DFT results

r2SCAN on r2SCAN+rVV10 geometries gives the reaction Si-Si + HF → Si-F + H-Si of one molecule with one Si-Si bond in amorphous SiOₓ with x = 1.5 (modelled as Si44O66) (at one 2.42 Å bond picked for a low transition state, with the attacked Si bonded to 2 O and 2 Si, and the leaving Si to 2 O and 2 Si at angles of 101°, 105° and 125° to the bond) (remark: the same calculation in r2SCAN+rVV10 missed its lab check on reaction energies; the glass is a bond-switching model) a reaction energy (from the free gas and the empty glass, negative if favourable) of -1.72 eV.
HISS gives the C interstitial at SiO2/4H-SiC interfaces on the two polar faces (depth 0.5 Å in 4H-SiC, interface 1, (0001) Si-face 4H-SiC against SiO2, 2 C + 1 Si coordinated (charge +2), 1 C + 3 Si coordinated (charge -2)) (remark: one site in one model; one charge is only metastable; a lower state of another sort isn't counted; its depth differs with its charge; the same calculation in HSE06 missed its lab check) a transition level above valence band of 4H-SiC (-1/-2) of 3.78 eV.
transition-state theory on r2SCAN-D4//PBE0-D3(BJ) predicts that the gas-phase reaction InH2(tBu) → InH3 + Me2C=CH2 (remark: not checked against measurements) has a log10 of the high-pressure rate constant in s⁻¹ (200 °C) of -2.4, a log10 of the high-pressure rate constant in s⁻¹ (300 °C) of 0.3 and a log10 of the high-pressure rate constant in s⁻¹ (400 °C) of 2.1.
HSE06 + transition-state theory with a kT/h prefactor gives an O vacancy near the interface of amorphous Al2O3 on amorphous InGa3Zn2O8 (0.3 Å into the amorphous InGa3Zn2O8 from interface 1, total charge 0, reaction: the O vacancy + H2 → 2 H on its cations) (remark: one path at one site in one model; not checked against measurements) a log10 of the zero-point-corrected forward rate per second (at 125 °C) of -3.9 and a log10 of the zero-point-corrected forward rate per second (at 400 °C) of 3.2.
scalar-relativistic r2SCAN predicts that the Ga–Sn pair (neutral atoms, isolated) (lowest electronic state found, classical scattering, repulsive part of the potential, vs. center-of-mass energy) (remark: not checked against measurements) has a momentum-transfer cross section (at 100 eV) of 4.46 Å², a momentum-transfer cross section (at 300 eV) of 2.89 Å², a momentum-transfer cross section (at 1000 eV) of 1.60 Å² and a momentum-transfer cross section (at 3000 eV) of 0.839 Å².
HSE06 + Boltzmann transport with a constant relaxation time predicts that YMgCu4 [No. 216] (relaxed using the r2SCAN functional) (remark: the same calculation in r2SCAN missed its lab check on Hall coefficients for a constant mean free path) has an ordinary weak-field Hall coefficient at 295 K (negative if electron-like) of -1.37 ×10⁻¹⁰ m³/C.
BEEF-vdW on rescaled rev-vdW-DF2 geometries gives a single Sb-for-Ir substitution 0.6 Å under the terminating Si plane of IrSi(011) (Sb relaxes to an off-site position, axes chosen so that b < a < c) (remark: the same calculation in rev-vdW-DF2 missed its lab check on pure metals; metastable, as the impurity lies lower away from the site; reference state: a whole plane shifted sideways, so it may depend on the slab's size; reference state: metastable, as a structure with a displaced host atom lies lower) a segregation energy (from the like site 3.5 Å deep, negative if this site is favored) of -2.31 eV.
PBEsol (partly with r2SCAN force constants) + T-matrix and Boltzmann transport predicts that a carbon atom occupying a nitrogen lattice site (CN) in β-Si3N4 [No. 176] (neutral defect with 1 unpaired electron, 2c nitrogen position on the 3-fold axis, direction-averaged) (remark: the same calculation in r2SCAN missed its lab check; leaves out scattering by the defect's spin or reorientation; this method makes the pure crystal's conductivity far too high) has a lattice thermal conductivity at 300 K (1e17 defects/cm³) of 163 W/(m K), a lattice thermal conductivity at 300 K (1e18 defects/cm³) of 163 W/(m K), a lattice thermal conductivity at 300 K (1e19 defects/cm³) of 160 W/(m K), a lattice thermal conductivity at 300 K (1e20 defects/cm³) of 141 W/(m K) and a lattice thermal conductivity at 300 K (1e21 defects/cm³) of 85.7 W/(m K).